Calculated properties

* K3ScNb2O8 (P-3m1): HSE06 hybrid DFT theoretical least direct gap 5.70 eV
* GdMn3V4O12 (Im-3): HSE06 hybrid DFT (remark: without scattering by spins) lattice thermal conductivity along a at 300 K by the Boltzmann equation in HSE06 4.15 W/(m K), lattice thermal conductivity along b at 300 K by the Boltzmann equation in HSE06 4.15 W/(m K), lattice thermal conductivity along c at 300 K by the Boltzmann equation in HSE06 4.15 W/(m K), mean lattice thermal conductivity with one isotope of each element at 300 K by the Boltzmann equation in HSE06 4.44 W/(m K), lattice thermal conductivity in its best direction at 300 K by the Boltzmann equation in HSE06 4.15 W/(m K)
* In4(P2S6)3 (P21/c): strained cells' levels (r²SCAN, without spin-orbit coupling) holes' deformation potential 0.8 eV
* Ba2TeCl2 (P-3m1): r2SCAN meta-GGA density 4.20 g/cm³, energy above competing phases 9 meV/atom, cohesive energy 4.39 eV/atom
* Ga2AlAsSe3 (P1): r2SCAN meta-GGA volume 24.2 Å³/atom
* Ti5Al2CN2 (R-3m): rev-vdW-DF2 volume 12.6 Å³/atom
* Rb3Ag3P2 (R-3m): r2SCAN meta-GGA theoretical band gap 1.71 eV
* Ca4OF6 (P42/nmc): a fit to the RPA's screening (on r²SCAN's bands) inverse range of the screening 1.44 Å⁻¹
* NaHgF3 (R3c), (01-15) surface plane: r²SCAN+rVV10 surface energy 0.59 J/m2
* CaBi2O6 (P-31m): r2SCAN meta-GGA net magnetic moment 0.00 μB/atom
* Ti4In3 (P63/m): r2SCAN meta-GGA formation energy -0.16 eV/atom
* YPt2In (P63/mmc): linear response in r²SCAN electron-phonon coupling λ 0.44